First-principles data

Q: What does WC give for a two-dimensional crystal of SnZnSeTe (remark: doubtful)?
A: The ionisation energy is 5.98 eV.

Task: estimate the r2SCAN result for tetragonal VHfTaC3 (1 0 0) (#107) (4.7 Å film).
Answer: density of states within about 0.2 eV of the Fermi energy 0.467 states/eV per atom

Q: What does HSE06 give for the (110) surface of Ca4AuSnN2 (Amm2) (7.1 Å film)?
A: The density of states within about 0.2 eV of the Fermi energy is 0.357 states/eV per atom.

Task: estimate the HSE06 result for monoclinic WCl4 (#12) (remark: doubtful).
Answer: calculated largest eigenvalue gap in the neighborhood of the Fermi level 1.131 eV

Task: estimate the vdW-DF3-opt2 result for monoclinic Zr2PtGe2 (#12).
Answer: cell volume per atom 18.0 A^3/atom

Q: What does LDA give for trigonal BaCu2Se2 (11-20) (#164) (10.4 Å film)?
A: The ionisation energy is 3.65 eV.

Q: What does PET-OMat-S (machine-learned potential) give for hexagonal YCuSi (11-20) (#187) (4.1 Å film)?
A: The surface energy σ is 1.45 J/m².

Q: What does HSE06 give for hexagonal Pd6AuSn (#187)?
A: The density of states within about 0.4 eV of the Fermi energy is 0.535 states/eV per atom.

Q: What does MACE-MPA-0 (machine-learned potential) give for orthorhombic CrFePd3Pt3 (#38)?
A: The Hill-averaged shear modulus GH is 87.77 GPa, the Hill Young's modulus EH is 229.9 GPa, the maximum zone-centre vibrational frequency of the computational cell is 206.4 cm^-1, the excess enthalpy over a mechanical mixture of P4/mmm CrFePt6 and P4/mmm CrFePd6 is -17.53 meV per atom, the Hill-averaged Poisson ratio is 0.310 and the polycrystalline longitudinal elastic wave velocity vl is 4.767 km s⁻¹.

Q: What does r2SCAN+rVV10 give for a neutral Pb vacancy (next to 3 S, 2 Se and 1 Te) in Pb8S5SeTe2 (P2/m) (32-atom cell)?
A: The calculated largest eigenvalue gap in the neighborhood of the Fermi level is 0.775 eV and the calculated gap between the highest occupied and lowest unoccupied levels is 0.000 eV.

Task: estimate the HSE06 result for Co2Ni2Cu (P-3m1).
Answer: density of states within about 0.4 eV of the Fermi energy 0.281 states/eV per atom, spin polarisation in the vicinity of the Fermi level -24.51 % and max. atomic spin moment ms 2.206 μB

Q: What does OFR2 give for a neutral rhodium vacancy (V_Rh) in cubic Fe7Rh (#229) (32-atom cell, Rh-rich) (remark: doubtful: it includes the strain energy of another functional's geometry)?
A: The E_form is 2.80 eV.

Task: estimate the r2SCAN result for orthorhombic La3LuNi4Sn2 (#38).
Answer: E_f -0.53 eV per atom

Task: estimate the r2SCAN result for the (110) surface of Ti4NbRu5 (P4/mmm) (6.5 Å film).
Answer: surface energy σ 2.68 J/m²

Task: estimate the PBEsol result for a substitutional phosphorus impurity at the sulfur site (P_S) in rock-salt PuS (1 in 16).
Answer: a-axis length 5.514 Å, average distance from the dopant site to its 6 nearest neighbors 2.761 Å and relative variation of the volume per atom 0.400 %

Q: What does HSE06 give for a neutral scandium vacancy (V_Sc) (site 2 of 3) in orthorhombic Sc5Rh6Ga (#71) (24-atom cell)?
A: The density of states within about 0.4 eV of the Fermi energy is 0.253 states/eV per atom.

Task: estimate the HSE12s result for rhombohedral LaY4Al2 (10-11) (#166) (13.5 Å film).
Answer: density of states within about 0.2 eV of the Fermi energy 1.058 states/eV per atom

Q: What does HSE06 give for a neutral aluminum vacancy (V_Al) (site 3 of 3) in monoclinic GaAlO3 (#8) (30-atom cell, from the pure elements)?
A: The E_form is 12.69 eV.

Q: What does r2SCAN give for a neutral oxygen vacancy (V_O) (6-fold site) in tetragonal BaTa2O6 (#123) (36-atom cell) (remark: doubtful: the moment doesn't fit the electron count, so bands are partly filled on this k-mesh)?
A: The total magnetic moment per cell is 1.511 μB and the max. atomic spin moment ms is 0.054 μB.

Task: estimate the r2SCAN result for tetragonal Ir3PtGa4 (1 1 0) (#123) (4.1 Å film) (remark: doubtful).
Answer: density of states within about 0.2 eV of the Fermi energy 0.638 states/eV per atom

Q: What does PBEsol+DMFT give for orthorhombic TaIr2Co (#40)?
A: The long-time d-shell moment in the paramagnet (maximum over sites) is 0.262 μB, the maximum short-time (τ = 0) d-shell moment is 1.488 μB and the ratio of the quasiparticle effective mass to the band mass is 1.307.

Task: estimate the r2SCAN+rVV10 result for cubic Na2PdH6 (1 1 1) (#225) (4.2 Å film).
Answer: calculated minimum direct band gap 4.220 eV

Q: What does BEEF-vdW give for a neutral silicon vacancy (V_Si) (site 5 of 6) in tetragonal Si11C (#115) (48-atom cell)?
A: The density of states within about 0.4 eV of the Fermi energy is 0.127 states/eV per atom.

Q: What does r2SCAN give for the (100) surface of BeZnS2 (Pna21) (9.3 Å film)?
A: The surface energy σ is 0.55 J/m².